DFT results

r2SCAN predicts that ZrTi₂Au in Ama2, orthorhombic has a maximum ρλ over the transport axes of 30.6 ×10⁻¹⁶ Ω m².
r2SCAN predicts that Y₂Pd₄InSi₃ in P-4m2, tetragonal has a maximum ρλ over the transport axes of 15.1 ×10⁻¹⁶ Ω m².
r2SCAN predicts that WAlGe in F222 has a maximum ρλ over the transport axes of 19.9 ×10⁻¹⁶ Ω m².
r2SCAN predicts that La2Ni2Sb in P4/mbm has a maximum ρλ over the transport axes of 31.3 ×10⁻¹⁶ Ω m².